Relaxed structures from a DFT study of one Y atom on free-standing monolayer 1H-WS2 with O in place of one S of the upper face

They can include metastable forms and reference structures, such as a clean host or a free molecule. Learned potentials proposed many of the starting structures, and made any amorphous part.

A slab (OS53W27Y, net moment 1 μB), relaxed in r2SCAN+rVV10:
82
Lattice="14.2655 8.2362 0 -14.2655 8.2362 0 0 0 17" pbc="T T F"
S -1.604 2.739 6.438
S 1.579 2.739 6.439
S -9.525 5.504 6.435
S -6.372 5.487 6.434
S -3.203 5.49 6.407
S -0.013 5.497 6.39
S 3.179 5.489 6.408
S 6.348 5.486 6.435
S 9.503 5.504 6.438
S -4.804 8.232 6.413
S -1.616 8.226 6.38
S 1.59 8.225 6.38
S 4.78 8.229 6.412
S -0.013 10.945 6.351
S -6.366 10.981 6.432
S -3.211 10.961 6.39
S 3.188 10.959 6.386
S 6.342 10.98 6.43
S 9.497 10.962 6.449
S -1.664 13.686 6.355
S 1.641 13.683 6.352
S -7.978 8.245 6.455
S 7.953 8.243 6.455
S -11.162 8.267 6.484
S 11.135 8.266 6.483
S -9.521 10.962 6.45
S -0.013 16.44 6.502
W -0.012 9.134 7.934
W 1.567 11.849 7.919
W -1.59 11.852 7.922
W -0.009 14.487 7.861
W -3.192 3.681 7.99
W -0.012 3.697 7.98
W 3.167 3.68 7.991
W 6.328 3.66 8.004
W -7.948 6.409 8.007
W -4.781 6.409 7.981
W -1.603 6.412 7.954
W 1.579 6.411 7.954
W 4.757 6.409 7.982
W 7.924 6.409 8.008
W -9.559 9.147 8.032
W -3.197 9.138 7.957
W 3.173 9.137 7.955
W 9.533 9.148 8.032
W -6.369 9.152 7.998
W 6.344 9.152 7.997
W -4.767 11.892 7.982
W 4.743 11.892 7.978
W 7.913 11.896 8.002
W -3.16 14.639 7.996
W 3.136 14.637 7.993
W -1.536 0.975 8.055
W 1.507 0.975 8.056
O -0.018 0.671 9.45
S -3.184 5.518 9.537
S -0.013 5.528 9.527
S 3.16 5.518 9.538
S -4.77 8.237 9.544
S -1.597 8.236 9.51
S 1.573 8.236 9.509
S 4.746 8.237 9.542
S -0.011 10.946 9.499
S -3.168 10.963 9.516
S 3.145 10.961 9.513
S -1.582 13.683 9.52
S 1.565 13.676 9.517
S -4.76 2.757 9.573
S -1.61 2.838 9.567
S 1.583 2.838 9.568
S 4.735 2.756 9.574
S -6.354 5.495 9.561
S 6.329 5.495 9.562
S -11.208 8.216 9.62
S -7.952 8.235 9.578
S 7.926 8.236 9.578
S 11.179 8.219 9.619
S -6.345 10.983 9.559
S 6.321 10.983 9.557
S -4.753 13.717 9.555
S 4.73 13.716 9.552
Y 0.005 15.543 10.649

A slab (OS53W27Y, net moment 1 μB), relaxed in r2SCAN+rVV10:
82
Lattice="14.2655 8.2362 0 -14.2655 8.2362 0 0 0 17" pbc="T T F"
S 0.006 0.018 6.182
S -4.769 2.775 6.286
S -1.588 2.766 6.292
S 1.608 2.766 6.269
S 4.771 2.768 6.306
S -9.5 5.506 6.291
S -6.336 5.513 6.309
S -3.168 5.503 6.31
S 0.009 5.5 6.309
S 3.183 5.505 6.313
S 6.354 5.51 6.315
S 9.525 5.51 6.309
S -1.576 8.247 6.316
S 1.592 8.247 6.313
S -11.078 8.268 6.266
S -7.916 8.26 6.305
S -4.747 8.255 6.313
S 4.761 8.251 6.313
S 7.934 8.26 6.31
S 11.094 8.26 6.292
S -6.327 11.002 6.313
S -3.157 10.995 6.314
S 0.006 10.988 6.307
S 3.172 10.993 6.305
S 6.342 10.998 6.309
S -1.572 13.729 6.269
S 1.585 13.728 6.267
W -1.541 0.911 7.799
W 1.578 0.925 7.788
W -3.196 3.653 7.848
W -11.103 6.431 7.834
W 9.522 9.209 7.848
W 0.007 14.675 7.789
W 0.033 3.648 7.855
W -6.336 3.679 7.87
W 3.171 3.66 7.862
W 6.353 3.678 7.875
W -7.927 6.429 7.863
W -4.75 6.425 7.872
W -1.579 6.412 7.872
W 1.593 6.414 7.873
W 4.767 6.422 7.876
W 7.942 6.43 7.872
W -9.513 9.169 7.858
W -6.333 9.17 7.875
W -3.16 9.165 7.876
W 0.009 9.163 7.875
W 3.176 9.167 7.875
W 6.345 9.17 7.872
W -4.74 11.917 7.873
W -1.566 11.928 7.862
W 1.587 11.922 7.859
W 4.753 11.919 7.863
W -3.124 14.651 7.855
O -14.214 8.228 8.92
S 1.568 2.696 9.429
S -4.756 2.767 9.445
S 4.758 2.755 9.429
S -9.525 5.521 9.413
S -6.344 5.515 9.429
S -3.166 5.485 9.424
S 0.01 5.485 9.423
S 3.176 5.493 9.433
S 6.356 5.511 9.435
S 9.539 5.517 9.423
S -1.576 8.245 9.435
S 1.594 8.246 9.437
S 11.16 8.245 9.45
S -11.145 8.252 9.397
S -7.933 8.255 9.428
S -4.748 8.253 9.439
S 4.763 8.253 9.439
S 7.951 8.268 9.424
S -6.327 11.001 9.437
S -3.15 11.007 9.433
S 0.012 11.006 9.429
S 3.168 11.01 9.428
S 6.336 11.005 9.429
S -1.532 13.798 9.429
S 1.565 13.794 9.398
S -1.542 2.717 9.45
Y -0.799 0.482 10.818

A slab (OS53W27Y, net moment 1 μB), relaxed in r2SCAN+rVV10:
82
Lattice="14.2655 8.2362 0 -14.2655 8.2362 0 0 0 17" pbc="T T F"
Y -1.68 0.97 5.915
S -14.25 8.226 7.702
S 1.601 2.741 7.899
S -4.764 2.75 7.927
S -1.597 2.763 7.876
S 4.762 2.75 7.948
S -9.514 5.492 7.94
S -3.179 5.494 7.948
S 0.007 5.496 7.938
S 7.917 8.241 7.947
S 11.073 8.237 7.877
S -11.094 8.256 7.91
S -0.001 10.972 7.948
S -4.757 13.718 7.938
S -1.575 13.714 7.899
S 1.568 13.715 7.91
S -6.346 5.496 7.954
S 3.174 5.491 7.953
S 6.341 5.493 7.958
S -7.929 8.241 7.953
S -4.759 8.238 7.962
S -1.588 8.234 7.958
S 1.586 8.238 7.958
S 4.751 8.237 7.962
S -6.341 10.979 7.958
S -3.17 10.977 7.953
S 3.164 10.981 7.953
S 6.333 10.983 7.954
W -1.528 0.881 9.394
W 1.529 0.897 9.429
W -0.014 14.699 9.428
W -3.18 3.643 9.497
W 0.018 3.638 9.48
W 3.162 3.646 9.503
W -6.34 3.66 9.513
W 6.341 3.662 9.52
W -11.121 6.421 9.476
W -7.938 6.41 9.513
W -4.758 6.403 9.521
W -1.584 6.393 9.51
W 1.585 6.401 9.515
W 4.754 6.404 9.522
W 7.936 6.411 9.51
W -0.002 9.15 9.52
W -9.528 9.154 9.505
W -6.347 9.152 9.523
W -3.17 9.152 9.523
W 3.166 9.156 9.523
W 6.34 9.154 9.52
W 9.519 9.168 9.497
W -4.752 11.898 9.515
W -1.577 11.91 9.503
W 1.573 11.909 9.505
W 4.745 11.905 9.513
W -3.142 14.637 9.48
O -0.01 0.005 10.475
S -1.556 2.671 11.014
S 1.558 2.683 11.046
S -11.17 8.243 11.037
S 11.173 8.247 11.014
S -1.545 13.78 11.046
S 1.541 13.787 11.037
S -4.747 2.74 11.076
S 4.742 2.741 11.073
S -9.545 5.51 11.061
S -6.35 5.49 11.078
S -3.165 5.47 11.073
S 0 5.46 11.063
S 3.163 5.472 11.077
S 6.35 5.496 11.08
S 9.536 5.505 11.064
S -7.949 8.238 11.078
S -4.758 8.234 11.085
S -1.585 8.224 11.08
S 1.582 8.232 11.083
S 4.755 8.238 11.085
S 7.945 8.241 11.073
S -6.338 10.986 11.084
S -3.158 10.996 11.077
S -0.003 10.995 11.073
S 3.156 11 11.078
S 6.335 10.99 11.078

A slab (OS53W27Y, net moment 1 μB), relaxed in r2SCAN+rVV10:
82
Lattice="14.2655 8.2362 0 -14.2655 8.2362 0 0 0 17" pbc="T T F"
Y 12.86 7.426 6.164
S 0.559 0.324 6.821
S -1.62 2.712 7.594
S 1.675 2.83 7.58
S -0.003 5.506 7.642
S -10.978 8.273 7.58
S 10.947 8.284 7.568
S -1.619 13.575 7.568
S 1.538 13.714 7.594
S 4.766 13.718 7.642
S 4.79 2.766 7.684
S -6.349 5.488 7.69
S -3.185 5.477 7.676
S 3.184 5.51 7.689
S 6.325 5.491 7.708
S 9.473 5.47 7.676
S -7.902 8.24 7.689
S -4.765 8.217 7.708
S -1.6 8.218 7.692
S 1.578 8.231 7.69
S 4.733 8.238 7.708
S 7.862 8.232 7.686
S -3.206 10.93 7.686
S -0.008 10.935 7.671
S -6.348 10.969 7.708
S 3.15 10.977 7.676
S 6.317 10.978 7.692
S 9.466 10.999 7.671
W 1.591 0.919 9.007
W 0.017 3.625 9.136
W -11.118 6.44 9.136
W 12.668 9.045 9.061
W -0.099 14.685 9.061
W -3.172 3.626 9.213
W 3.182 3.663 9.231
W -7.942 6.405 9.24
W -1.59 6.377 9.235
W 1.576 6.393 9.24
W 11.11 6.415 9.172
W -9.503 9.161 9.231
W 9.459 9.16 9.224
W -1.603 11.849 9.224
W 1.554 11.913 9.213
W 4.727 11.908 9.235
W 6.342 3.662 9.273
W -4.761 6.383 9.26
W 4.745 6.41 9.274
W 7.909 6.411 9.257
W -6.342 9.141 9.274
W -3.179 9.126 9.267
W -0.011 9.132 9.252
W 3.147 9.159 9.26
W 6.313 9.157 9.267
W -4.76 11.882 9.257
W 7.903 11.898 9.252
O 14.247 8.226 10.001
S -1.524 2.632 10.693
S 1.545 2.648 10.696
S 11.148 8.248 10.708
S -11.2 8.251 10.696
S -1.549 13.768 10.708
S 1.517 13.837 10.693
S 4.738 2.736 10.818
S -3.159 5.437 10.8
S -0.004 5.411 10.764
S -6.365 5.486 10.817
S 3.147 5.473 10.818
S 6.339 5.497 10.836
S 9.55 5.515 10.779
S -7.953 8.226 10.818
S -4.759 8.208 10.834
S -1.586 8.199 10.817
S 1.568 8.218 10.817
S 4.729 8.248 10.834
S 7.919 8.242 10.821
S -6.336 10.979 10.836
S -3.169 10.974 10.821
S -0.005 10.99 10.796
S 3.129 11.019 10.8
S 6.307 11 10.817
S 9.515 10.974 10.796
S 4.683 13.764 10.764

A slab (OS53W27Y, net moment 1 μB), relaxed in r2SCAN+rVV10:
82
Lattice="14.2655 8.2362 0 -14.2655 8.2362 0 0 0 17" pbc="T T F"
Y 0.005 3.653 5.945
S -0.001 16.446 7.729
S -1.614 2.71 7.845
S 1.612 2.708 7.845
S -6.344 5.471 7.926
S -3.176 5.467 7.906
S -0.003 5.491 7.871
S 3.174 5.468 7.906
S 6.342 5.471 7.924
S -11.094 8.218 7.877
S -7.929 8.218 7.922
S -4.759 8.216 7.931
S -1.594 8.216 7.923
S 1.591 8.216 7.922
S 4.757 8.216 7.93
S 7.927 8.218 7.922
S 11.092 8.218 7.876
S -0.001 10.949 7.918
S -9.5 10.965 7.912
S -6.339 10.958 7.926
S -3.169 10.959 7.922
S 3.167 10.959 7.922
S 6.336 10.959 7.926
S 9.498 10.966 7.913
S -4.761 13.7 7.908
S -1.576 13.692 7.88
S 1.574 13.692 7.88
S 4.758 13.7 7.908
W -0.002 3.619 9.425
W -12.744 9.079 9.394
W 12.742 9.081 9.392
W -3.155 14.625 9.446
W 3.153 14.626 9.447
W -0.002 14.687 9.392
W -3.172 3.638 9.473
W 3.171 3.638 9.471
W -7.936 6.387 9.483
W -4.754 6.379 9.489
W -1.601 6.374 9.482
W 1.598 6.375 9.481
W 4.752 6.379 9.488
W 7.933 6.387 9.482
W -9.531 9.132 9.47
W -6.348 9.13 9.491
W -3.171 9.134 9.492
W -0.001 9.122 9.486
W 3.169 9.133 9.491
W 6.345 9.131 9.491
W 9.529 9.132 9.469
W -7.924 11.876 9.487
W -4.75 11.879 9.483
W -1.577 11.884 9.474
W 1.575 11.884 9.474
W 4.748 11.879 9.484
W 7.922 11.875 9.487
O -0.003 16.44 10.477
S -1.549 2.66 10.986
S 1.547 2.66 10.986
S -0.001 5.429 11.014
S -6.348 5.471 11.05
S 6.346 5.472 11.049
S -11.168 8.217 11.004
S -7.952 8.218 11.044
S 7.949 8.218 11.043
S 11.167 8.217 11.002
S -9.523 10.953 11.04
S -3.16 10.975 11.048
S -0.001 10.966 11.041
S 3.157 10.975 11.048
S 9.521 10.952 11.041
S -4.73 13.72 11.034
S 4.727 13.719 11.034
S -1.544 13.763 11.003
S 1.541 13.763 11.004
S -3.168 5.452 11.055
S 3.165 5.452 11.053
S -4.759 8.213 11.053
S -1.586 8.207 11.051
S 1.584 8.207 11.05
S 4.757 8.213 11.052
S -6.338 10.965 11.051
S 6.335 10.964 11.051

A slab (OS53W27Y, net moment 1 μB), relaxed in r2SCAN+rVV10:
82
Lattice="14.2655 8.2362 0 -14.2655 8.2362 0 0 0 17" pbc="T T F"
S -13.664 7.898 6.069
S -1.637 3.194 6.286
S 1.701 2.757 6.487
S -10.823 8.199 6.547
S -4.855 2.855 6.58
S 3.186 5.52 6.64
S -3.22 5.616 6.646
S 0.036 5.627 6.574
S 7.719 8.149 6.615
S 1.709 13.584 6.621
S -9.417 5.465 6.666
S -6.337 5.523 6.707
S 6.347 5.478 6.732
S -7.82 8.245 6.703
S 4.668 8.226 6.681
S -4.729 8.287 6.739
S -1.593 8.3 6.703
S 1.569 8.285 6.686
S -9.422 10.993 6.659
S -0.006 11.002 6.73
S 3.186 10.966 6.704
S 6.31 10.997 6.7
S -6.299 11 6.751
S -3.161 11.031 6.771
S -1.613 13.79 6.787
S 9.553 5.523 6.858
S 10.878 8.227 7.143
Y -1.096 0.958 7.306
W 0.069 3.725 8.009
W -12.482 9.086 7.962
W -3.217 3.742 8.125
W 9.098 9.308 8.137
W 0.186 14.643 8.082
W 3.188 3.65 8.155
W -11.007 6.396 8.171
W -1.577 6.428 8.207
W 1.587 6.43 8.209
W 6.216 9.142 8.248
W -9.426 9.151 8.224
W -6.348 3.692 8.256
W -7.892 6.423 8.275
W -4.751 6.44 8.279
W 4.721 6.402 8.254
W 7.871 6.417 8.322
W -6.308 9.166 8.311
W -3.148 9.182 8.311
W 0.002 9.164 8.277
W 3.14 9.153 8.276
W -7.918 11.894 8.288
W -1.547 11.932 8.315
W 1.63 11.876 8.272
W 4.759 11.905 8.268
W -4.762 11.891 8.353
W -3.185 14.592 8.56
O -14.04 8.225 8.894
W 11.245 9.096 9.415
S -1.532 2.687 9.525
S 1.561 2.641 9.588
S 0.012 5.429 9.712
S -11.09 8.243 9.708
S 4.718 2.744 9.788
S 3.13 5.443 9.772
S -9.498 5.513 9.813
S -6.326 5.498 9.847
S -3.138 5.48 9.77
S -7.91 8.244 9.85
S -1.563 8.211 9.833
S 1.567 8.213 9.828
S 4.686 8.215 9.842
S 7.788 8.278 9.833
S 6.322 10.988 9.821
S -1.318 13.79 9.821
S 1.656 13.79 9.754
S -4.658 2.748 9.863
S 9.387 5.429 9.947
S 6.275 5.486 9.852
S -4.725 8.244 9.874
S -6.364 10.973 9.89
S -3.131 11.003 9.896
S 0.034 10.983 9.853
S 3.185 10.985 9.851
S 11.118 7.529 10.931

A slab (OS53W27Y, net moment 1 μB), relaxed in r2SCAN+rVV10:
82
Lattice="14.2655 8.2362 0 -14.2655 8.2362 0 0 0 17" pbc="T T F"
S -13.959 8.092 5.821
S -1.593 2.987 6.119
S 10.858 8.148 6.05
S -10.938 8.233 6.111
S 1.704 13.624 6.097
S -4.739 2.787 6.229
S 1.626 2.77 6.167
S -9.42 5.467 6.165
S -6.293 5.498 6.227
S 0.037 5.533 6.242
S 3.181 5.497 6.242
S 6.339 5.479 6.241
S -7.846 8.245 6.211
S 1.594 8.24 6.25
S 4.742 8.215 6.236
S 7.836 8.197 6.188
S 3.206 10.943 6.204
S -9.465 10.997 6.215
S -6.31 10.983 6.248
S -3.143 10.995 6.245
S 0.008 10.973 6.213
S 6.363 10.972 6.207
S -4.77 13.693 6.213
S -1.587 13.76 6.162
S -3.157 5.539 6.257
S -1.565 8.246 6.266
S -4.712 8.255 6.26
Y 12.811 9.074 7.467
W -12.593 9.082 7.595
W 0.169 14.651 7.578
W -11.026 6.389 7.682
W 11.04 6.441 7.727
W 9.45 9.158 7.722
W 1.623 11.885 7.746
W 3.189 3.641 7.773
W -6.343 3.666 7.778
W -3.176 3.717 7.808
W 0.048 3.683 7.76
W -7.887 6.413 7.77
W -4.729 6.425 7.825
W -1.559 6.413 7.828
W 1.607 6.419 7.821
W 4.761 6.395 7.81
W 7.927 6.402 7.79
W -9.449 9.144 7.754
W 3.184 9.148 7.803
W 6.322 9.147 7.785
W -6.304 9.159 7.812
W -3.138 9.178 7.826
W 0.022 9.173 7.813
W -7.903 11.894 7.804
W -4.731 11.904 7.809
W 4.78 11.894 7.759
W -1.548 11.956 7.764
O -14.045 8.115 8.612
S 1.631 13.766 9.249
S -1.499 13.913 9.214
S 1.592 2.624 9.263
S -9.497 5.5 9.305
S 9.535 5.524 9.346
S -11.088 8.212 9.251
S 7.916 8.236 9.333
S -9.499 10.958 9.34
S 0.027 11.042 9.34
S 3.192 11.002 9.337
S 6.33 10.988 9.341
S -6.34 5.499 9.356
S -3.151 5.511 9.397
S 0.037 5.476 9.374
S 3.183 5.457 9.368
S 6.355 5.485 9.37
S -7.906 8.232 9.351
S 4.761 8.23 9.371
S -4.726 8.259 9.389
S -1.553 8.257 9.386
S 1.603 8.255 9.381
S -6.316 10.991 9.376
S -3.11 11.041 9.364
S -1.566 2.74 9.457
S -4.79 2.841 9.458
W 11.047 9.31 9.752
S 11.059 7.738 11.179

A slab (OS53W27Y, net moment 1 μB), relaxed in r2SCAN+rVV10:
82
Lattice="14.2655 8.2362 0 -14.2655 8.2362 0 0 0 17" pbc="T T F"
S -13.822 7.979 5.78
S -1.594 3.304 5.857
S 10.739 8.014 5.914
S 1.653 2.766 6.219
S 9.462 10.982 6.233
S -1.566 13.664 6.206
S 0.061 5.641 6.305
S -3.212 5.67 6.296
S -10.962 8.238 6.273
S 7.843 8.23 6.319
S -4.865 13.643 6.256
S 1.673 13.622 6.267
S -9.462 5.474 6.354
S -6.338 5.52 6.359
S 3.183 5.525 6.375
S 6.306 5.489 6.374
S -7.89 8.245 6.384
S 4.744 8.243 6.41
S -4.755 8.293 6.395
S -1.569 8.303 6.384
S 1.604 8.285 6.412
S -9.482 10.992 6.359
S -6.359 10.971 6.384
S -3.157 10.985 6.367
S 0.001 10.981 6.384
S 3.192 10.964 6.398
S 6.325 10.975 6.367
Y -1.484 0.992 6.76
W -3.196 3.741 7.704
W 0.017 3.702 7.713
W -12.667 9.109 7.686
W 9.562 9.093 7.746
W -3.187 14.62 7.707
W 0.04 14.653 7.658
W -6.32 3.653 7.882
W 3.16 3.65 7.885
W 6.336 3.669 7.946
W -11.08 6.415 7.854
W -7.911 6.412 7.939
W -4.761 6.446 7.929
W -1.574 6.442 7.894
W 1.598 6.438 7.944
W 7.929 6.406 7.884
W -9.495 9.157 7.92
W 6.351 9.159 7.943
W -4.755 11.9 7.91
W 1.598 11.908 7.93
W 4.77 11.903 7.947
W -1.59 11.961 7.895
W 4.756 6.408 7.962
W -6.34 9.169 7.968
W -3.158 9.186 7.959
W 0.007 9.182 7.972
W 3.182 9.168 7.988
O 14.13 8.271 8.612
S -1.623 2.507 9.05
S -4.646 2.682 9.319
S 1.488 2.654 9.315
W 12.183 8.181 9.34
S -3.15 5.443 9.41
S -0.014 5.418 9.416
S 9.583 5.553 9.393
S 8.052 8.249 9.419
S -11.193 8.257 9.389
S 1.529 13.833 9.378
S -1.521 13.977 9.416
S 4.72 2.748 9.485
S -9.531 5.521 9.48
S -6.318 5.467 9.483
S 3.155 5.455 9.496
S 6.371 5.508 9.501
S -7.939 8.238 9.514
S -1.58 8.235 9.513
S 1.585 8.247 9.54
S 4.787 8.238 9.534
S -4.743 8.254 9.523
S -6.332 11.015 9.513
S -3.152 11.049 9.494
S 3.175 11.023 9.528
S 6.388 10.995 9.493
S -0.018 11.056 9.498
S 11.208 8.237 11.22
